amorphous InGaZnO4 (cooled at 270 K/ps), O atom (of a hydroxyl; neighbours Zn at 2.06 Å (which has 4 O), In at 2.11 Å (5 O), Zn at 2.26 Å (5 O); H at 0.978 Å; 0.98 Å from the defect) at interstitial H (charge +1; as a hydroxyl; nearest metals Zn at 2.2 Å, Ga at 2.4 Å, Zn at 2.6 Å, Zn at 2.7 Å and In at 2.7 Å) by r2SCAN meta-GGA (remark: such values missed their lab check; a learned potential made the glass; the sign means little, as η is near 1) → quadrupole coupling C_Q of ¹⁷O -5.40 MHz, field-gradient asymmetry η 0.91